| compound | space group | case | functional | remark | result |
|---|---|---|---|---|---|
| monoclinic zirconium niobium tungsten carbide (Zr₂Nb₂WC₅) | Cm | neutral missing carbon atom (site 2 of 5), 30-atom supercell | DFT-PBEsol | - | density of states within about 0.4 eV of the Fermi level 0.299 states/eV per atom |
| tetragonal intermetallic CaZnIn₅ | P4/mmm | substitutional tin on the zinc site, site fraction 1/4 | hybrid DFT (HSE06) | - | density of states within about 0.4 eV of the Fermi level 0.325 states/eV per atom |
| orthorhombic sodium uranium oxide (Na₂UO₄) | Pbam | (100) face, 14.2 Å thick | hybrid DFT (HSE06) | - | surface energy 0.53 J/m2 |
| orthorhombic intermetallic ScCuGa₂ | Cmcm | - | PET-OMAD-S (machine-learned potential) | - | formation energy -0.53 eV/atom |
| orthorhombic intermetallic LaAg₂Al₂ | Cmme | - | r²SCAN+SOC | - | density of states within about 0.4 eV of the Fermi level 0.547 states/eV per atom |
| YSiO | R-3m | (11-20) surface, 9.4 Å film | EV93 | - | work function 3.09 eV |
| rhombohedral AlIn₆P₆Sb | R3m | neutral aluminum-on-phosphorus antisite (site 5 of 6), 42-atom supercell | hybrid DFT (HSE06) | doubtful: the moment doesn't fit the electron count, so bands are partly filled on this k-mesh | calculated gap between filled and empty levels 0.000 eV; net spin moment of the cell 0.977 μB; largest spin moment on one atom 0.133 μB |
| orthorhombic LaN₂OTa | Fmmm | - | RS-DDH | - | onset of strong absorption (10 per μm) 1.967 eV; reflectance at 589 nm 31.27 %; refractive index at 589 nm 3.424; extinction coefficient at 589 nm 0.597; refractive index at 193 nm 2.057; extinction coefficient at 193 nm 1.161 |